DFT results

We ran r2SCAN on the recoil ejection of InCl from the surface of restructured form of amorphous InGaZnO4 with OH, subsequently with OH swapped for Cl at 3.4/nm² (center-of-mass impulse on InCl along the outward normal, with its In atom 1.89 Å below the highest atom and 4 In-O bonds to the substrate, cell area 1.16 nm², T = 0 K) (remark: a learned potential made the glass) and found that its mean In-O bond length between it and the substrate before the kick is 2.15 Å, its d(In-Cl) within the group, prior to the kick is 2.41 Å, its pre-recoil total Bader charge of the fragment is 1.24 e, its pre-kick Bader charge of the kicked In is 1.89 e and its average net atomic charge (Bader) per O atom bonded to it before the recoil is applied is -1.29 e.